Cu₂IrO₅Sr₂ [I4/mmm]; r2SCAN meta-GGA; max. atomic moment: 0.69 μB; J_s: 0.00 T; unsigned degree of spin polarisation at E_F: 0.00 %; energy change from FM to the most stable non-FM ordering: -12.9 meV per magnetic atom
C₂O₆Ta [P1̄]; r2SCAN+rVV10; mean atomic volume: 12.9 Å³/atom
SrLa2CoO6 [P2/m]; r2SCAN+U; ΔH_f: -2.80 eV atom⁻¹
NO₃ScY₂ [R3m]; HSE06 hybrid DFT; calculated energy gap: 3.22 eV
Bi₂SbTe₅ [R3m]; r2SCAN+rVV10; volumetric mass density: 7.15 g/cm3; decomposition energy ΔE_d (compound minus competing phases): 19 meV atom⁻¹; E_coh per atom: 2.74 eV atom⁻¹; N(E_F): 0.22 per eV per atom
Mo₂NbO₆ [Pc]; r2SCAN+U; G: 87 GPa; E: 231 GPa
AlO₃Sc [Cmcm]; r2SCAN meta-GGA; volumetric mass density: 4.38 g/cm3; decomposition energy ΔE_d (compound minus competing phases): 74 meV atom⁻¹; E_coh per atom: 6.74 eV atom⁻¹; vs expt.: AlO3Sc (perovskite, Pnma): density = 4.28 g/cm³
CuRu₂Sn [Ama2]; r2SCAN meta-GGA; ΔH_f: 0.03 eV atom⁻¹